DFT results

## Cu₆FeO₈ [Fm-3m]
r2SCAN+U results
formation energy from the elements: -0.85 eV per atom

## Sr₂GaSbO₆ [I4/m]
r2SCANh results
electronic part of the relative permittivity (εel): 3.78
lowest optical phonon frequency at Γ: 24 cm⁻¹
maximum zone-center phonon frequency with LO-TO splitting: 808 cm⁻¹

## Mg30FeSnO32 [P4/mmm]
Boltzmann equation in r2SCAN+U results
r2SCAN+U average phonon linewidth-to-frequency ratio at room temperature: 1.4 %

## Sr₂ScGaO₅ [Ima2]
r2SCAN+rVV10 results
computed energy band gap: 3.38 eV

## CaPtSi₃ [I4mm]
r2SCAN results
density ρ: 6.04 g/cm³
E_compound − E_competing phases: 14 meV atom⁻¹
cohesive energy Ec: 5.03 eV per atom
density of states at the Fermi level: 0.27 per eV per atom

## BaNi₁₀P₆ [Cmce]
r2SCAN results
density ρ: 6.74 g/cm³
E_compound − E_competing phases: 5 meV atom⁻¹
cohesive energy Ec: 4.74 eV per atom
density of states at the Fermi level: 0.51 per eV per atom

## HfZr₄O [C2/c], (331) surface
r2SCAN results
E_vac − EF: 3.10 eV

## Co₄Ga₃Ge [Im-3m], double counting: fixed, bands: r2scan, kelvin: 600
r2SCAN+DMFT at 600 K with a fixed double counting, paramagnetic, with an assumed rate for phonons results
remark: with mostly assumed scattering
electrical resistivity at 600 K from dynamical mean-field theory: 47.3 micro-ohm cm

## rhodochrosite (MnCO3) [R-3c]
an independent-particle absorption spectrum (r2SCAN, shifted to HSE06's gap) results
computed absorption onset relative to the band gap: 0.17 eV
refractive-index anisotropy at 589 nm: 0.198
optical constant n at 589 nm: 1.77
measured: size of the birefringence = 0.218 (rhodochrosite, at 589 nm), refractive index = 1.738 (calcite type, geometric mean of ordinary (twice) and extraordinary indices)

## double perovskite LiLa₂NbO₆
r2SCAN results
r2SCAN phonon thermal conductivity in the a direction at room temperature from Boltzmann transport theory: 2.17 W/m-K
phonon thermal conductivity along b at room temperature from r²SCAN Boltzmann transport calculations: 1.63 W/m-K
c-axis lattice thermal conductivity at room temperature from the Boltzmann transport equation with r2SCAN: 2.18 W/m-K
Λ50 at room temperature (phonon BTE, r2SCAN): 19.5 nm
mean κ_lat at room temperature with no phonon–isotope scattering (r2SCAN phonon BTE): 2.02 W/m-K
relative weight of four-phonon processes in the scattering of heat-conducting phonons at room temperature (r2SCAN Boltzmann transport): 8.0 %

## Nb5Ga [Cmmm], (010) surface
r2SCAN results
surface energy: 1.96 J m⁻²

## SrIrIn₂ [Cmcm], (010) surface
r2SCAN results
surface energy: 0.73 J m⁻²